With HSE06 on r²SCAN+rVV10 geometries, we obtain for a slab model of the tetragonal HfO2 (100) surface (P42/nmc, free-standing, 8 cation layers) (3.6 × 3.6 × 5.2 Å cell setting, bare surfaces, lateral lattice parameters relaxed, areas from the unrelaxed slab) (remark: not checked against measurements; the film left that phase as it relaxed, and what it became depends on the search) a slab energy in excess of the bulk crystal divided by the total area of both surfaces of 0.685 J/m^2, an excess energy over the monoclinic bulk crystal (space group P21/c) of 351.4 meV per cation and a size of the vacuum-level shift from one face to the other of 0.00 eV.

Calculations on a free-standing (001) film of 6 cation layers cut from polar orthorhombic (Pca21) Hf0.5Zr0.5O2 (polar axis c, Hf and Zr in alternate planes, with 4 H2O taken up on each face per 26 Å² cell, faces named by its polarization as cut) with r²SCAN+rVV10 (remark: not checked against measurements; the film left that phase as it relaxed, and what it became depends on the search) yield a slab energy in excess of the bulk crystal and free H2O at 0 K, divided by the total area of both surfaces of -1.020 J/m^2 and an energy with respect to the bulk monoclinic (P21/c) phase and isolated H2O at 0 K of -241.3 meV per cation.

Calculations on a freestanding (011)-oriented ZrO2 thin film 8 cation layers thick, cut from the ferroelectric orthorhombic Pca2_1 phase (top and bottom surfaces each with 3 adsorbed H2O per 38 Å² cell, polar direction c) with LDA on r²SCAN+rVV10 geometries (remark: not checked against measurements; includes the effect of the field from its faces' net charge) yield a slab energy in excess of the bulk crystal and free H2O at 0 K, divided by the total area of both surfaces of -0.354 J/m^2 and an energy with respect to the bulk monoclinic (P21/c) phase and isolated H2O at 0 K of -64.4 meV per cation.